Calculated properties

an O-vacancy–2H complex near the interface of an Al₂SiO₅ overlayer on GaN(0001) (interface 1 between GaN (Ga face, (0001)) and amorphous Al₂SiO₅, 0.8 Å into the Al₂SiO₅) was studied in HSE06 (remark: one site in one model; a metastable level; the passivant doesn't stay bonded at the defect; its depth differs with its charge; this method missed its lab check), where its E(+4/+3) − EV, with EV of GaN equals 2.21 eV and its E(+3/+2) − EV, with EV of GaN equals 0.44 eV.